When pyrrole adsorbed on amorphous Al2O3 film surface with an areal OH density of 7.2/nm² (surface cell area 1.11 nm², p = 10 Pa) is calculated with transition-state theory on optB88-vdW//r2SCAN+rVV10 (remark: not checked against measurements; includes a surface proton's move; one patch of a glass that a learned potential made; the slab has a lower form), the log10 θeq of the intact molecule at 250 °C, neglecting reactions is -3.2.
We ran transition-state theory on r2SCAN+rVV10 on 1-hexene adsorbed on bare TiN(100) (1.16 nm² cell, gas at 10 Pa) (remark: not checked against measurements; crowded by its periodic images) and found that its log10 θeq of the intact molecule at 250 °C, neglecting reactions is -5.6.
When tricarbonyl(trimethylenemethane)ruthenium adsorbed on a full inhibitor layer of acetylacetone (enol) (bound by Hacac + OH* → C5H7O2* + H2O; 3.1 per nm²), less one molecule per cell, on amorphous Ta2O5 film surface with an areal OH density of 4.7/nm² (surface cell area 1.27 nm², p = 10 Pa) is calculated with transition-state theory on r2SCAN+rVV10 (remark: not checked against measurements; one patch of a glass that a learned potential made; the slab has a lower form; with estimated vibrations), the log10 θeq of the intact molecule at 250 °C, neglecting reactions is -6.1.
When dichlorobis(cyclopentadienyl)hafnium adsorbed on a full inhibitor layer of acetic acid (bound by AcOH + OH* → C2H3O2* + H2O; 3.4 per nm²), less one molecule per cell, on amorphous SiO2 film surface with an areal OH density of 4.1/nm² (surface cell area 1.45 nm², p = 10 Pa) is calculated with transition-state theory on HSE06-D3(BJ)//r2SCAN+rVV10 (remark: not checked against measurements; one patch of a glass that a learned potential made; the slab has a lower form; with estimated vibrations), the log10 θeq of the intact molecule at 250 °C, neglecting reactions is -4.2.
When bis(ethylcyclopentadienyl)ruthenium adsorbed on a full inhibitor layer of chlorotrimethylsilane (bound by SiMe3Cl → SiC3H8Cl* + ½ H2; 1.9 per nm²) on clean ruthenium (0001) surface (surface cell area 1.57 nm², p = 10 Pa) is calculated with transition-state theory on rev-vdW-DF2//r2SCAN+rVV10 (remark: not checked against measurements; with estimated vibrations), the log10 θeq of the intact molecule at 250 °C, neglecting reactions is -3.3.
When H2O adsorbed on a full inhibitor layer of benzenethiol (bound by PhSH + NH2* → C6H5S* + NH3; 3.4 per nm²) on amorphous Si3N4 film surface with NH2 and NH site densities of 4.3 and 4.3 nm⁻², respectively (surface cell area 1.16 nm², p = 10 Pa) is calculated with transition-state theory on ωB97M-V//r2SCAN+rVV10 (remark: r2SCAN+rVV10 missed its lab check on layers' densities and losses; one patch of a glass that a learned potential made; the slab has a lower form), the log10 θeq of the intact molecule at 250 °C, neglecting reactions is -9.9.
When H2O adsorbed on a full inhibitor layer of chlorotrimethylsilane (bound by SiMe3Cl → SiC3H9* + Cl*; 2.0 per nm²) on clean tungsten (110) surface (surface cell area 1.48 nm², p = 10 Pa) is calculated with transition-state theory on rev-vdW-DF2//r2SCAN+rVV10 (remark: r2SCAN+rVV10 missed its lab check on layers' densities and losses; includes a rearrangement of the surface), the log10 θeq of the intact molecule at 250 °C, neglecting reactions is -7.3.
When tricarbonyl(trimethylenemethane)ruthenium adsorbed on a full inhibitor layer of trimethoxy(propyl)silane (bound by Si(nPr)(OMe)3 → SiC5H13O2* + CH2O* + ½ H2; 2.0 per nm²), less one molecule per cell, on bare Mo(110) (1.54 nm² cell, gas at 10 Pa) is calculated with transition-state theory on r2SCAN+rVV10 (remark: not checked against measurements; the adsorbed molecule has taken so much charge that it has all but reacted; with estimated vibrations), the log10 θeq of the intact molecule at 250 °C, neglecting reactions is 0.0.